{"formula": "gas-phase silylation reaction B(CH3)3 + Si2H6 → CH3B(CH3)SiH3 + SiH3CH3", "xc": "ωB97X-D3(BJ)", "r_B–Si (new bond in product 1) [angstrom]": 2.03, "B–Si Mayer bond order in the first product (new bond)": 0.97, "partial atomic charge (Hirshfeld) on B in product 1 [e]": 0.11, "length of the newly formed Si–C bond in the second product [angstrom]": 1.87, "Si–C Mayer bond order in the second product (new bond)": 1.10, "q_Hirshfeld(Si) in product 2 [e]": 0.31}